PF* dissociation to F* and P* on the Ni/Si-terminated NiSi(111) surface
functional: rev-vdW-DF2
r(F···P) of the scissile bond in the transition structure: 1.77 Å
TS imaginary mode frequency with a frozen slab (absolute value): 109 cm⁻¹
net QTAIM charge on the adsorbate in the transition state: -0.98 e
change in forward activation energy on including zero-point energy: -0.02 eV

surface reaction PF3_ads → PF2_ads + F_ads on single-crystal Mo(110)
functional: rev-vdW-DF2
r(F···P) of the scissile bond in the transition structure: 2.09 Å
TS imaginary mode frequency with a frozen slab (absolute value): 170 cm⁻¹
net QTAIM charge on the adsorbate in the transition state: -0.91 e
change in forward activation energy on including zero-point energy: -0.03 eV